Calculated properties

crystal  symmetry  case  method  remark  result
oxygen vacancy (V_O) in amorphous indium gallium zinc oxide with In:Ga:Zn = 3:1:2  -  sample-averaged  HISS + transition-state theory with r2SCAN prefactors  a learned potential made the glass; not checked against measurements  log10 of the defect's diffusivity in cm²/s (at 100 °C, Fermi level at the conduction band minimum, with trapping at charge 0) -22.4; log10 of the defect's diffusivity in cm²/s (at 200 °C, Fermi level at the conduction band minimum, with trapping at charge 0) -17.9; log10 of the defect's diffusivity in cm²/s (at 300 °C, Fermi level at the conduction band minimum, with trapping at charge 0) -14.9; log10 of the defect's diffusivity in cm²/s (at 400 °C, Fermi level at the conduction band minimum, with trapping at charge 0) -12.9
Si0.5Ge0.5(100)-(2×1) with its dimer atoms each bearing one F  -  etch step (*Ge)2GeF2 + H(g) → (*Ge)GeHF2 + *Ge• (H• breaking the Ge-Ge back bond; once the site has reacted with 1 F2), 1.22 nm^2 surface supercell  HSE06-D3(BJ)//r2SCAN+rVV10 with a ωB97M-V cluster correction  not checked against measurements; its electronic state is in doubt; one random arrangement of the alloy  reaction energy (from the separated reactants to the product) -1.40 eV
bare monoclinic HfO2(-111)  -  N atom (bonded to 2 C and Hf, and to Hf of the surface; N-C 1.47 Å, N-Hf 2.28 Å, N-surface Hf 2.29 Å) of intact adsorbed HfCp(NMe2)3, coverage 0.76 per nm²  PBEsol ΔSCF on r2SCAN+rVV10 geometries  its lab check passed, but had no case like this  core-level N 1s binding energy (from the vacuum level of the adsorbate-free surface, calibrated to one measured line) 403.11 eV
Cu  No. 225  under uniaxial tension along [111], all other stress components relaxed  r2SCAN  past the first instability in r2SCAN  transverse strain (perpendicular to the load and to [1-10], at 22.5% tensile strain) -3.0 %; transverse strain (perpendicular to the load and to [1-10], at 25% tensile strain) -3.2 %; transverse strain (perpendicular to the load and to [1-10], at 27.5% tensile strain) -3.3 %
a free-standing (110) film of 8 cation layers cut from polar orthorhombic (Pca21) Hf0.5Zr0.5O2  -  polar axis c, Hf and Zr in alternate planes, with 3 HF taken up on each face per 37 Å² cell  r2SCAN+rVV10  not checked against measurements; sensitive to the arrangement of H  magnitude of the difference between its faces' vacuum levels 0.00 eV; change in ionisation energy from the bare film (from the bulk band edge, mean of both faces) 1.75 eV
Ru(0001) (clean surface)  -  O atom (bonded to C; one of 3 alike) of intact adsorbed W(CO)6, adsorbed at a surface density of 0.99 × 10¹⁴ per cm²  r2SCAN+rVV10  at best metastable, as a reacted form is lower  bond length O-C 1.14 Å; height above the adsorbate-free surface's top heavy atom 4.2 Å
amorphous InGaZnO4 with 6.9 OH per nm²  -  surface O atom (bonded to Ga and In, and to Mo of the adsorbate; 2.0 Å below the adsorbate-free surface's top heavy atom) beside intact adsorbed MoO2Cl2, coverage 0.86 per nm²  r2SCAN on r2SCAN+rVV10 geometries  one small patch, and a learned potential made the glass; the surface is metastable, as it has a lower form; partly dissociated, with a bond stretched by over 18%; at best metastable, as a reacted form is lower; a bond of the surface opens  Bader charge of O (ground state) -1.15 e; Bader charge of O (with the core hole, counting its charge) -0.75 e
rocksalt ZrN  No. 225  Mn substituting for Zr (Mn_Zr)  PBEsol  not checked against measurements  change in formation energy at a hydrostatic volume change of -1.5% -63 meV; change in formation energy at a hydrostatic volume change of +1.5% 56 meV; change in formation energy at -2% biaxial strain in the (001) plane -191 meV; change in formation energy at +2% biaxial strain in the (001) plane 70 meV; change in formation energy at -1% strain under uniaxial stress along [100] -36 meV; change in formation energy at +1% strain under uniaxial stress along [100] 19 meV
Hf0.5Zr0.5O2 on SiO2 (both amorphous)  -  O atom (bonded to 1 Si at 1.65 Å, 1 Zr at 2.25 Å and 1 Hf at 2.35 Å; 0.9 Å into the amorphous Hf0.5Zr0.5O2 from the interface) in a stack  HSE06  one small model of the interface  intrinsic-atomic-orbital (IAO) charge of O (ground state) -0.90 e
perovskite SrTiO3 with 1 Y for Sr and 1 Al for Ti in 8 formula units  -  one quasi-random cell, stress-free, space group P1, pseudocubic axes a ≤ b ≤ c  r2SCAN+rVV10  this method missed its lab check; the cell is polar, so this may be a frozen ferroelectric's response; omits the quantum motion that keeps real SrTiO3 non-polar  soft-mode frequency along a 69 cm-1; soft-mode frequency along b 80 cm-1; soft-mode frequency along c 69 cm-1; soft-mode share of the ionic permittivity along a 0.26; soft-mode share of the ionic permittivity along b 0.13; soft-mode share of the ionic permittivity along c 0.11
non-crystalline Si3N4 with 4.3 surface NH2 and 4.3 surface NH per square nanometer  -  tetrakis(dimethylamido)titanium adsorbed on a full inhibitor layer of acetylacetone (enol) (bound by Hacac + NH2* → C5H7O2* + NH3; 3.4 per nm²), less one molecule per cell,, simulation cell cross-section 1.16 nm²  HSE06-D3(BJ)//r2SCAN+rVV10  not checked against measurements; one patch of a glass that a learned potential made; the slab has a lower form  molecular adsorption energy (negative if bound) -0.49 eV
one Ca atom on free-standing monolayer h-BN with a single N vacancy  -  where it lands from above  r2SCAN+rVV10  this method missed its lab check  height above the sheet's mid-plane 2.29 Å
gas-phase reaction GeMe3Br → GeMe2Br + Me  -  -  a collision-limit estimate on r2SCAN-D4//PBE0-D3(BJ)  not checked against measurements  log10 of an upper bound on the high-pressure rate constant in s⁻¹ (200 °C) -14.7; log10 of an upper bound on the high-pressure rate constant in s⁻¹ (300 °C) -8.9; log10 of an upper bound on the high-pressure rate constant in s⁻¹ (400 °C) -4.8
substitutional fluorine impurity (F_O) in amorphous In-Ga-Zn-O of composition In:Ga:Zn = 2:1:3  -  O site, originally CN = 3 with r(O–Zn) = 1.85, 2.10 Å and r(O–In) = 2.15 Å, E_C − E_F = 0, w.r.t. ½F2 and ½O2  r2SCAN  a learned potential made the glass; not checked against measurements; one site in one model  formation energy (charge +1) -1.89 eV
Ni2Si  No. 62  (1 0 0) surface plane, outer planes as cut: Si/Ni/Ni/Ni at depths of 0.0/0.2/0.9/1.3 Å, axes: 5.0 × 3.7 × 7.0 Å  r2SCAN+rVV10//rev-vdW-DF2  not checked against measurements  surface energy 2.9 J/m2
gas-phase reaction PH2(tBu) + HF → PH2F + isobutane  -  -  PBE0-D3(BJ)  -  reaction enthalpy at 298 K -18.8 kJ/mol; reaction entropy at 298 K and 1 bar 21 J/(mol K)
F at the Ir(111)/TiN(001) coincidence interface  -  substituting on the most open Ir site, one solute atom per 1.02 nm², matched at 16:11 surface cells, rotated by 4.3°, TiN strained by 3.6% and 0.3%  r2SCAN  not checked against measurements; an idealized interface, with no sites tried inside the TiN  segregation energy from a substitutional site in bulk Ir (negative if bound) -0.49 eV
NbBr2 adsorbed on the Si-terminated NbSi2(10-12) surface  -  -  rev-vdW-DF2  this method missed its lab check; the surface itself rearranges  formation energy (against Nb(s), HBr(g) and H2(g)) -3.57 eV
pair of neutral Be and Tl atoms in vacuum  -  most stable electronic state found, E = 0 for the dissociated atoms  scalar-relativistic CCSD(T)  not checked against measurements; lacks spin-orbit coupling, which matters here  interaction energy (0.7 Å apart) 199.7 eV; interaction energy (0.8 Å apart) 123.2 eV; interaction energy (0.9 Å apart) 77.79 eV; interaction energy (1 Å apart) 50.45 eV; interaction energy (1.1 Å apart) 33.52 eV; interaction energy (1.2 Å apart) 22.66 eV
amorphous WO3 surface bearing 4.1 OH groups per square nanometer, a model of the native oxide on W metal  -  reaction O-H* + butanal → O-(butanal·H)*, 1.46 nm² supercell, gas pressure 10 Pa  transition-state theory on optB88-vdW//r2SCAN+rVV10  r2SCAN+rVV10 missed its lab check on sticking probabilities; one patch of a glass that a learned potential made; the product can fall back, so it assumes a further step that takes 1 s  log10 of the net rate per site in s⁻¹, ignoring competing reactions (150 °C) -7.5; log10 of the net rate per site in s⁻¹, ignoring competing reactions (250 °C) -8.7; log10 of the net rate per site in s⁻¹, ignoring competing reactions (350 °C) -9.7; log10 of the net rate per site in s⁻¹, ignoring competing reactions (450 °C) -10.4
amorphous 4:2:3 indium-gallium-zinc oxide  -  O atom (bonded to 2 In and 1 Ga; 3.07 Å from the defect) at an O vacancy (charge +2; the missing O was bonded to 3 In and 1 Ga; nearest metals In at 2.0 Å, In at 2.4 Å, In at 2.7 Å, Ga at 2.9 Å and In at 3.2 Å)  r2SCAN  not checked against measurements; a learned potential made the glass; without the cell's charged background, about 0.2 eV higher per unit of positive charge; with the core hole its sign may differ  initial-state O 1s binding-energy shift (relative to its element's mean in the defect-free film) -0.58 eV; initial-state O 1s binding-energy shift (relative to the same atom without the defect) 0.04 eV
clean TiN(100) surface  -  reaction EtOH → C2H5O* + H* (by C-H scission, on the surface's metal atoms; EtOH = ethanol), simulation cell cross-section 1.16 nm²  RPBE//r2SCAN+rVV10  r2SCAN+rVV10 missed its lab check on barriers  activation barrier (from the adsorbed state) 2.06 eV; transition-state energy (relative to the separated reactants) 2.00 eV
Rh(111) (clean surface)  -  Cl atom (bonded to H, and to Rh of the surface) of intact adsorbed HCl, adsorbed at a surface density of 1.01 × 10¹⁴ per cm²  RPBE ΔSCF on r2SCAN+rVV10 geometries  not checked against measurements; at best metastable, as a reacted form is lower  core-level Cl 2p3/2 binding-energy shift (relative to Cl bonded to H in gaseous HCl, after adding the adsorbate-free surface's work function) -2.10 eV
gas-phase reaction AlH3 → AlH + H2  -  -  PBE0-D3(BJ)  not checked against measurements  activation enthalpy at 298 K (one step) 251.7 kJ/mol; activation entropy at 298 K and 1 bar (one step) 17 J/(mol K)
gas-phase reaction YCp3(NH2Me) → YCp3 + MeNH2  -  -  ωB97M-V//PBE0-D3(BJ)  not checked against measurements  bond dissociation enthalpy at 298 K 84.9 kJ/mol; Gibbs energy of reaction at 298 K and 1 bar 39 kJ/mol; Gibbs energy of reaction at 500 K and 1 bar 8 kJ/mol; Gibbs energy of reaction at 700 K and 1 bar -22 kJ/mol
second transition state in the aqueous cleavage of the Ga-P bond of Ga(OH)2(H2O)-PH2 (a cluster model of GaP) by acid hydrolysis with H3O⁺  -  4 further explicit waters, etchant at 1 mol/L, hydrolysis; at this point: Ga-P breaks  B3LYP-D4/C-PCM  -  Ga-P distance (bond to the leaving group) 3.056 Å; magnitude of the imaginary frequency 52 cm-1
2H-WS2  No. 194  Bi substituting for W (Bi_W)  r2SCAN+rVV10  the spin is unsure  unpaired electrons (charge -2) 1; local moment on the Bi atom (charge -2, in its PAW sphere) 0.01 μB
amorphous 2:1:1 indium-gallium-zinc oxide  -  Zn atom (bonded to 4 O at 1.98 to 2.08 Å), defect-free quenched configuration #5  HSE06 on r2SCAN geometries  such values missed their lab check; a learned potential made the glass  quadrupole coupling C_Q of ⁶⁷Zn 12.9 MHz
amorphous 4:1:1 indium-gallium-zinc oxide  -  In atom (with a share of the trapped electrons; neighbours O at 2.16, 2.23, 2.37 and 2.38 Å; nearest metal In at 2.97 Å; 3.39 Å from the defect) at interstitial H (charge -1; as a hydroxyl; nearest metals In at 2.4 Å, Zn at 2.6 Å, In at 2.8 Å, In at 2.8 Å and In at 3.1 Å)  r2SCAN  such values missed their lab check, which had only other elements; a learned potential made the glass; metals trap two of the electrons, and in HSE06 such forms are almost never as stable as charge +1; includes a lasting rearrangement of the glass; the sign means little, as η is near 1  quadrupole coupling C_Q of ¹¹⁵In 221 MHz; field-gradient asymmetry η 1
atomic H adsorbed on Si(100)-(2×1), with one OH and one H on each dimer, and every OH on the same side of the row  -  adsorbate surface density 0.85 × 10¹⁸ m⁻²  RPBE-D3//r2SCAN+rVV10  not checked against measurements; a bond of the surface opens  adsorption energy (negative if bound) -1.25 eV; adsorption energy (against half a free H2 molecule) 1.04 eV
ligand exchange between [BF2(OH)2]⁻ and HF yielding [BF3(OH)]⁻ and H2O in aqueous solution  -  -  r2SCAN-D4/SMD//B3LYP-D4 with 12 explicit outer waters  not checked against measurements, and ωB97M-V/SMD's mean absolute error on binding constants is 1.8 log units  log10 of the equilibrium constant at 25 °C 2.5
gas-phase ion-pair formation e⁻ + ZnMe(NHtBu) → ZnMe⁻ + NHtBu⁺ (rearranged) + e⁻  -  -  r2SCAN-D4//ωB97X-D3(BJ)  not checked against measurements  thermochemical threshold energy at 0 K 7.49 eV